[HSE] Tl3SbO7 (Cmcm): calculated minimum direct energy gap = 0.44 eV, calculated E_gap with SO coupling = 0.30 eV, calculated direct band gap with SOC = 0.44 eV
[r²SCAN] NiMo4V5 (P4/mmm): real part of the dielectric function at 633 nm = -4.3, imaginary permittivity ε″ at 633 nm = 28
[r2SCAN+U] Co3NiF8 (P1): average net Bader charge per Ni atom = 1.51 e, average net Bader charge per Co atom = 1.56 e, average net Bader charge per F atom = -0.77 e
[r²SCAN] MoNb (Cmmm): real part of the dielectric function at 633 nm = -5.5, imaginary permittivity ε″ at 633 nm = 29
[r2SCAN+U] Cr2Sr2O7 (P-1): number of electrons in occupied 3d states per Cr atom = 3.9, chromium 3d band centre (filled states only, valence band top at zero) = -4.86 eV, number of electrons in occupied 2p states per O atom = 4.9, oxygen 2p band centre (filled states only, valence band top at zero) = -3.95 eV
[r2SCAN+rVV10] OsCs2Cl5F (I4mm): EFG Vzz (Cs) = -3.52 ×10²¹ V/m², asymmetry parameter of the electric field gradient at Cs = 0.98, abs(CQ) for Cs = 0.292 MHz, highest Cs NQR frequency = 0.056 MHz, EFG Vzz (F) = 12.7 ×10²¹ V/m², asymmetry parameter of the electric field gradient at F = 0.00
[r²SCAN] Nb3CaBa4O12 (Im-3m): real part of the dielectric function at 633 nm = 3.8, imaginary permittivity ε″ at 633 nm = 0.09
[r2SCAN+rVV10] C11H15CrN2O10 (C2/c): electron DOS effective mass = 7.0 m_0, electron effective density of states (Nc) at 300 K = 4.6e+20 cm^-3, ΔE to next CB (same spin) = 0.08 eV, effective hole mass = 9.8 m_0, hole density-of-states effective mass = 8.1 m_0, effective density of states in the valence band at 300 K = 5.8e+20 cm^-3
[r²SCAN] RuWTa2 (Fm-3m): average net Bader charge per Ta atom = 1.03 e, average net Bader charge per W atom = -0.83 e, average net Bader charge per Ru atom = -1.23 e
[r2SCAN shifted to the HSE06 gap] Np3LiNa4N8 (R-3m): n(E ⊥ c) at 589 nm = 3.54, refractive index nc at 589 nm = 2.47
[r²SCAN] Al8Cr4Dy (I4/mmm): EFG Vzz (Cr) = -3.19 ×10²¹ V/m², asymmetry parameter of the electric field gradient at Cr = 0.23, abs(CQ) for Cr = 11.6 MHz, highest Cr NQR frequency = 5.85 MHz
[r2SCAN+rVV10] Cs3ICl2 (P-3m1): EFG Vzz (I) = 3.58 ×10²¹ V/m², asymmetry parameter of the electric field gradient at I = 0.00, abs(CQ) for I = 59.6 MHz, highest I NQR frequency = 17.9 MHz, EFG Vzz (Cl) = -0.32 ×10²¹ V/m², asymmetry parameter of the electric field gradient at Cl = 0.00